{"compound": "KGaAl", "space_group": "P4/nmm", "method": "phonons alone in PBEsol, at 300 K", "electronic mean free path ℓ at room temperature [nm]": 4.4}
{"compound": "MoSi2-type Ti₂Zn", "method": "phonons alone in PBEsol, at 300 K", "electronic mean free path ℓ at room temperature [nm]": 2.4}
{"compound": "KSr2Cu2Cl2", "space_group": "P-6m2", "method": "phonons alone in PBEsol, at 300 K", "electronic mean free path ℓ at room temperature [nm]": 11.1}
{"compound": "Ti4CdInC2", "space_group": "P-6m2", "method": "phonons alone in PBEsol, at 300 K", "electronic mean free path ℓ at room temperature [nm]": 10.7}
{"compound": "Ir₂NbGa", "space_group": "I4/mmm", "method": "phonons alone in r²SCAN, at 300 K", "electronic mean free path ℓ at room temperature [nm]": 9.2}
{"compound": "Li2AgAu", "space_group": "Fm-3m", "method": "phonons alone in r²SCAN, at 300 K", "electronic mean free path ℓ at room temperature [nm]": 13.8}
{"compound": "YAl₂Ge₂", "space_group": "P-3m1", "method": "phonons alone in PBEsol, at 300 K", "electronic mean free path ℓ at room temperature [nm]": 10.8}
{"compound": "ordered TlTa₀.₅Nb₀.₅Se₂", "space_group": "P-6m2", "method": "phonons alone in PBEsol, at 300 K", "electronic mean free path ℓ at room temperature [nm]": 8.6}